Simulation summary

hexagonal Cr2AlC(0001)/cubic RuSi(100) interface
functional: r²SCAN+rVV10
smallest cross-interface atomic separation: 2.34 angstrom
interfacial dipole shift: 0.07 eV

P6/mmm LaGa2(0001) on P63/mmc MoTe2(0001)
functional: r²SCAN+rVV10
smallest cross-interface atomic separation: 3.23 angstrom
interfacial dipole shift: -1.24 eV

cubic ZrRh3(110)/monoclinic ScAl3N4(010) [wurtzite (11-20)] interface
functional: r²SCAN+rVV10
smallest cross-interface atomic separation: 2.08 angstrom
interfacial dipole shift: 0.95 eV

perovskite KTaO3(100)/chalcopyrite MgGeP2(001) interface
functional: r²SCAN+rVV10
smallest cross-interface atomic separation: 1.89 angstrom